Computed values

compound & symmetry & case & functional & remark & result \\
\hline
langasite-type NbAl$_{3}$Ca$_{3}$Si$_{2}$O$_{14}$ & - & - & r2SCAN & - & average linear thermal expansivity at room temperature 8.0 ppm/°C; average linear CTE (300–1000 K) 9.4 ppm/°C; coefficient of thermal expansion at room temperature in the full quasiharmonic approximation 8.3 ppm/°C; average Gruneisen parameter at room temperature 1.08; thermal pressure coefficient γ$_{V}$ at room temperature 2.6 MPa/K; zero-point volume expansion 0.76 % of volume \\
hexagonal germanium oxide & - & - & r2SCAN & - & sum of the elastic compliance constants s$_{11}$ and s$_{12}$ at 0 K 13.6 1/TPa; elastic compliance constant s$_{13}$ at T = 0 K -3.08 1/TPa; elastic compliance constant s$_{33}$ at T = 0 K 10.6 1/TPa \\
Ga$_{2}$Sr$_{2}$SiO$_{7}$ & P2$_{1}$, #4 & - & r2SCAN & - & position of the strongest Raman peak 511 1/cm; percent of the area under the Raman spectrum due to the strongest band 15; Raman scattering efficiency of the most intense mode 21 ×10⁻⁹ per cm per sr; total Raman scattering efficiency 140 ×10⁻⁹ per cm per sr; average electronic dielectric constant 2.98 \\
La$_{3}$BS$_{6}$ & Cmc2$_{1}$, #36 & - & r2SCAN & - & ω$_{max}$ 589 1/cm; ⟨ω$_{ph}$⟩ 222 1/cm; Debye temperature Θ$_{D}$ based on the mean phonon frequency ⟨ω⟩ 427 K; largest phonon band gap 158 1/cm; zero-point energy 41.4 meV/atom; constant-volume specific heat capacity at 298 K 0.357 J/(g K) \\
ScP3O9 & Cc & holes & HSE06 + spin-orbit coupling & The holes are so heavy that they may hop rather than move in bands, which the calculation assumes & maximum PF/τ at room temperature 8.9 ×10¹⁰ W/(m K² s); maximum PF/τ at 600 K 8.3 ×10¹⁰ W/(m K² s); maximum PF/τ at 900 K 7.5 ×10¹⁰ W/(m K² s) \\
sodalite-type C4A3 & - & holes & HSE06 + spin-orbit coupling & The holes are so heavy that they may hop rather than move in bands, which the calculation assumes & thermopower at 600 K for a doping level of 1e+18 cm⁻³ 917 uV/K; thermopower at 600 K for a doping level of 1e+19 cm⁻³ 719 uV/K; thermopower at 600 K for a doping level of 1e+20 cm⁻³ 521 uV/K; thermopower at 600 K for a doping level of 1e+21 cm⁻³ 326 uV/K \\
Be$_{4}$TeO$_{7}$ & F$\bar{4}$3m, #216 & - & r2SCAN & - & constant-volume specific heat capacity at 298 K 0.616 J/(g K) \\
Ba3Mg2Cu2P4 & P-3m1 & electrons & r2SCAN + spin-orbit coupling & The undoped crystal's own electrons and holes change the coefficient by 10 μV/K or more up to 10¹⁸ per cm³ at 300 K, up to 10¹⁹ at 600 K and up to 10²⁰ at 900 K, and the second set's often at heavier doping and lower temperature too. Those values, of which some even have their sign reversed, hang on the gap, and on giving electrons and holes the same relaxation time. r2SCAN usually makes a gap too narrow. HSE06 gives these bands a gap of 0.72 eV & peak thermoelectric power factor per relaxation time at 600 K for a thermopower magnitude of 100 μV/K or more 22 ×10¹⁰ W/(m K² s) \\
α-Zn$_{2}$BaAs$_{2}$ & - & electron transport & HSE06 + spin-orbit coupling & - & thermopower at room temperature for a doping level of 1e+18 cm⁻³ -392 uV/K; thermopower at room temperature for a doping level of 1e+19 cm⁻³ -203 uV/K; thermopower at room temperature for a doping level of 1e+20 cm⁻³ -64 uV/K \\
YAsSe & Pnma, #62 & - & HSE06 + spin-orbit coupling & - & intrinsic carrier density at room temperature 1.1e+18 cm⁻³; intrinsic carrier density at 600 K 7.1e+18 cm⁻³; intrinsic carrier density at 900 K 1.8e+19 cm⁻³ \\
HoPtSb & F-43m & holes & r2SCAN + spin-orbit coupling & The undoped crystal's own electrons and holes change the coefficient by 10 μV/K or more up to 10¹⁹ per cm³ at 600 K and up to 10¹⁹ at 900 K, and the second set's often at heavier doping and lower temperature too. Those values hang on the gap, and on giving electrons and holes the same relaxation time. In the DFT code and without spin-orbit coupling, HSE06 gives these bands a gap of 0.74 eV & thermopower at 600 K for a doping level of 1e+18 cm⁻³ 99 uV/K; thermopower at 600 K for a doping level of 1e+19 cm⁻³ 246 uV/K; thermopower at 600 K for a doping level of 1e+20 cm⁻³ 108 uV/K \\
Al$_{8}$C$_{3}$N$_{4}$ & R$\bar{3}$m, #166 & - & r2SCAN & - & pressure derivative of the highest mode frequency 4.7 cm-1/GPa; mode gamma of the highest-energy phonon 1.00; minimum phonon Gruneisen parameter with a low-frequency cutoff of 50 cm-1 -0.16; K 184 GPa \\
α-trisilicon tetranitride & P31c, #159 & - & r2SCAN & - & sum of the elastic compliance constants s$_{11}$ and s$_{12}$ at 0 K 1.97 1/TPa; elastic compliance constant s$_{13}$ at T = 0 K -0.53 1/TPa; elastic compliance constant s$_{33}$ at T = 0 K 2.41 1/TPa \\
6H-zinc(II) sulfide & - & - & r2SCAN & signs depend on the cell's orientation & piezo coefficient d15 -2.8 pC/N; piezo coefficient d31 -0.9 pC/N; piezo coefficient d33 1.6 pC/N \\
Ba3Mg2Sb4 & C2/m & - & r2SCAN+rVV10 & - & F$_{vib}$ including zero-point energy at 50 K 20 meV/atom; F$_{vib}$ including zero-point energy at 100 K 13 meV/atom; F$_{vib}$ including zero-point energy at 200 K -15 meV/atom; F$_{vib}$ including zero-point energy at 298 K -55 meV/atom; F$_{vib}$ including zero-point energy at 600 K -222 meV/atom; F$_{vib}$ including zero-point energy at 1000 K -502 meV/atom \\
TiTeSe$_{4}$ & Imma, #74 & - & r2SCAN + spin-orbit coupling & The undoped crystal's own electrons and holes change the coefficient by 10 μV/K or more up to 10¹⁸ per cm³ at 300 K, up to 10¹⁹ at 600 K and up to 10²⁰ at 900 K, and the second set's often at heavier doping and lower temperature too. Those values hang on the gap, and on giving electrons and holes the same relaxation time. r2SCAN usually makes a gap too narrow. HSE06 gives these bands a gap of 0.45 eV & intrinsic a-axis thermopower at room temperature -102 uV/K; intrinsic a-axis thermopower at 600 K -76 uV/K; intrinsic a-axis thermopower at 900 K -40 uV/K; undoped b-axis Seebeck coefficient at room temperature 204 uV/K; undoped b-axis Seebeck coefficient at 600 K 134 uV/K; undoped b-axis Seebeck coefficient at 900 K 146 uV/K \\